formula  space group  case  functional  remark  result
Pd$_{3}$U$_{3}$Sb$_{4}$  I$\bar{4}$3d  substitutional silicon on the antimony site (Si$_{\mathrm{Sb}}$), 1 in 16  DFT-PBEsol  -  lattice constant a 9.554 Å; mean distance from the doped site to its 3 nearest neighbours 2.529 Å; change in volume per atom -1.044 %
Mn3FeS6  R-3  Ni substituting for Mn (site 1 of 2), 1 in 9  DFT-r2SCAN  doubtful  lattice constant a 6.017 Å; lattice constant c 16.72 Å; mean distance from the doped site to its 6 nearest neighbours 2.383 Å; change in volume per atom -1.453 %